Simulation summary

At the r2SCAN with spin–orbit coupling level, n-type carriers in B6 O12 S1 Zn4 (I-43m) shows a peak relaxation-time-normalized power factor at 300 K of 2.9 ×10¹⁰ W/(m K² s), a peak relaxation-time-normalized power factor at 600 K of 7.9 ×10¹⁰ W/(m K² s) and a peak relaxation-time-normalized power factor at 900 K of 14 ×10¹⁰ W/(m K² s).
At the r²SCAN level, Ga1 O1 Sb1 Sr1 (P63mc) (evaluated at temperature T = 600 K) shows a phonon frequency below which 50% of the heat is carried for a grain size of 100 nm of 64 1/cm and a phonon frequency below which 90% of the heat is carried for a grain size of 100 nm of 117 1/cm.
At the r²SCAN level, Ni2 S5 Sr2 Zr1 (C2/m) shows a mean Sr on-site force constant of 70 N/m, a mean Ni on-site force constant of 102 N/m, a mean Zr on-site force constant of 105 N/m and a mean S on-site force constant of 118 N/m.
At the r²SCAN level, Mg1 O4 W1 (P2/c) shows an rms atomic displacement of magnesium per Cartesian direction at 0 K of 0.050 Å, an rms atomic displacement of tungsten per Cartesian direction at 0 K of 0.028 Å and an rms atomic displacement of oxygen per Cartesian direction at 0 K of 0.056 Å.
At the r²SCAN level, Be1 N2 Sn1 (Pna21) shows a slope of ω(P) for the highest-energy phonon of 5.4 cm-1/GPa, a mode Grüneisen parameter of the highest-frequency phonon of 1.22, a lowest mode Grüneisen constant from 50 cm-1 upwards of -0.2 and a bulk modulus of 169 GPa.
At the r²SCAN level, F6 Hg1 K1 Rb2 (P-1) shows an energy above the convex hull of 0.0 meV atom⁻¹, a cohesive energy of the solid of 3.15 eV/atom, a volumetric mass density of 4.53 g cm⁻³ and a ΔE_f with SOC of -2.342 eV/atom.
According to r²SCAN, Ge2 O6 Sn1 (C2/c) has a largest phonon frequency in the Brillouin zone of 1005 1/cm, a highest zone-centre LO frequency of 1005 1/cm, a first moment of the normalized phonon density of states of 411 1/cm, a Debye temperature Θ_D based on the mean phonon frequency ⟨ω⟩ of 788 K, a maximum phonon gap of 73 1/cm and a ZPE of 76.4 meV atom⁻¹.
According to r2SCAN with spin–orbit coupling, holes in the valence band of orthorhombic Bi2S3 (remark: The undoped crystal's own electrons and holes change the coefficient by 10 μV/K or more up to 10¹⁸ per cm³ at 900 K, and the second set's often at heavier doping and lower temperature too. Those values hang on the gap, and on giving electrons and holes the same relaxation time. r2SCAN usually makes a gap too narrow. HSE06 gives these bands a gap of 1.46 eV) has a 300 K Seebeck coefficient when doped to 1e+18 carriers per cubic centimeter of 595 μV K⁻¹, a 300 K Seebeck coefficient when doped to 1e+19 carriers per cubic centimeter of 397 μV K⁻¹, a 300 K Seebeck coefficient when doped to 1e+20 carriers per cubic centimeter of 202 μV K⁻¹ and a 300 K Seebeck coefficient when doped to 1e+21 carriers per cubic centimeter of 67 μV K⁻¹.
According to r²SCAN, Li2 O6 Sn1 Te1 (Pnn2) has an index of refraction for a-polarized light of 1.798, a refractive index for light polarized along the b axis of 1.921 and a refractive index for polarisation parallel to the c-axis of 1.906.
According to r2SCAN+U, Co3 O14 P4 Sr1 (P21/c) has an average phonon frequency of the Sr atoms of 120 1/cm, an average phonon frequency of the Co atoms of 197 1/cm, an average phonon frequency of the P atoms of 643 1/cm and an average phonon frequency of the O atoms of 523 1/cm.
According to r2SCAN+U, Bi2 Fe1 O6 Ti1 (P1) (evaluated at temperature T = 300 K) has a phonon frequency below which 50% of the heat is carried for a grain size of 100 nm of 46 1/cm and a phonon frequency below which 90% of the heat is carried for a grain size of 100 nm of 237 1/cm.
According to r2SCAN+U, Co3B7O13I (R3c) has an rms atomic displacement of cobalt per Cartesian direction at 298 K of 0.078 Å, an rms atomic displacement of boron per Cartesian direction at 298 K of 0.061 Å, an rms atomic displacement of oxygen per Cartesian direction at 298 K of 0.063 Å and an rms atomic displacement of iodine per Cartesian direction at 298 K of 0.089 Å.